Computed values

When the F-decorated V_N near the interface between Si<sub>3</sub>N<sub>4</sub> and the polar GaN surfaces (3.4 Å into the amorphous Si3N4 from interface 1, the Ga face, (0001), of GaN against Si3N4) is calculated with HISS (remark: one site in one model; not checked against measurements), the binding energy (positive if bound) relative to a free F atom (charge 0 before and after) is 5.76 eV, the binding energy (positive if bound) relative to a free F atom (Fermi level at the VBM of GaN) is 7.59 eV, the binding energy (positive if bound) relative to a free F atom (Fermi level at mid-gap of GaN) is 5.56 eV and the binding energy (positive if bound) relative to a free F atom (Fermi level at the CBM of GaN) is 5.38 eV.
When Sn_Ga with added F near the a-HfO<sub>2</sub>/a-InGaZnO<sub>4</sub> interface (6.2 Å into the amorphous InGaZnO4 from interface 1) is calculated with DFT-HSE06 (remark: one site in one model; not checked against measurements), the binding energy (positive if bound) relative to a free F atom (Fermi level at the VBM of amorphous InGaZnO4) is 0.83 eV, the binding energy (positive if bound) relative to a free F atom (Fermi level at mid-gap of amorphous InGaZnO4) is 2.14 eV and the binding energy (positive if bound) relative to a free F atom (Fermi level at the CBM of amorphous InGaZnO4) is 3.45 eV.
When an O vacancy with added F near the Si<sub>4</sub>O<sub>5</sub>N<sub>2</sub>/Si(001) interface (1.5 Å into the amorphous Si4O5N2 from interface 1) is calculated with HISS (remark: one site in one model; the passivant doesn't stay bonded at the defect; not checked against measurements), the binding energy (positive if bound) relative to a free F atom (Fermi level at the CBM of Si) is 4.54 eV.
We ran DFT-HSE06 on the F-decorated V_O near the interface between SiO<sub>2</sub> and the polar GaN surfaces (1.2 Å into the amorphous SiO2 from interface 1, the Ga face, (0001), of GaN against SiO2) (remark: one site in one model; not checked against measurements) and found that its binding energy (positive if bound) relative to a free F atom (charge +1 before and after) is 6.49 eV, its binding energy (positive if bound) relative to a free F atom (charge 0 before and after) is 5.43 eV, its binding energy (positive if bound) relative to a free F atom (Fermi level at the VBM of GaN) is 3.88 eV and its binding energy (positive if bound) relative to a free F atom (Fermi level at mid-gap of GaN) is 5.48 eV.
When an F-containing O vacancy near the Al<sub>2</sub>O<sub>3</sub> interface with the 4H-SiC(0001) face (0.8 Å into the amorphous Al2O3 from interface 1, the Si face, (0001), of 4H-SiC against Al2O3) is calculated with DFT-r2SCAN (remark: one site in one model; a lower structure may be missing; not checked against measurements), the binding energy (positive if bound) relative to a free F atom (Fermi level at the VBM of 4H-SiC) is 6.27 eV.
We ran DFT-HSE06 on regular Si-Si bond + F, near the SiO<sub>2</sub>/Si<sub>0.5</sub>Ge<sub>0.5</sub>(001) interface (Si<sub>0.5</sub>Ge<sub>0.5</sub> strained to Si) (1.6 Å into the Si0.5Ge0.5 from interface 1) (remark: one site in one model; its depth differs with its charge; not checked against measurements) and found that its binding energy (positive if bound) relative to a free F atom (Fermi level at the CBM of Si0.5Ge0.5) is 3.99 eV.
We ran DFT-HSE06 on an O vacancy with added F near the SiO<sub>2</sub>/Si(001) interface (model 3) (5.6 Å into the amorphous SiO2 from interface 1) (remark: one site in one model; includes a wider rearrangement of the stack; not checked against measurements) and found that its binding energy (positive if bound) relative to a free F atom (charge +1 before and after) is 7.08 eV.